First-principles data

[PBE0] cesium silver cerium chloride (CsAg2CeCl6) (R3): calculated band gap = 4.6 eV
[HSE] intermetallic Pd2CuAgSn8 (I4/mmm): calculated band gap = 0.0 eV
[DD-r2SCANH+SOC] rubidium silver fluoride (RbAgF2) (R-3m): calculated band gap = 6.8 eV
[rSCAN] intermetallic TiNb2Mo (F-43m): calculated band gap = 0.0 eV
[HSE] intermetallic BaPdAg2 (R-3m): calculated band gap = 0.0 eV
[BEEF-vdW] Ta2Ti2CN (Imm2): calculated band gap = 0.0 eV
[HSE] intermetallic BaHg2 (Imma), on the lattice of BaIn2: calculated band gap = 0.0 eV
[r²SCAN] TaNbCo4Al6 (I4/mmm): calculated band gap = 0.0 eV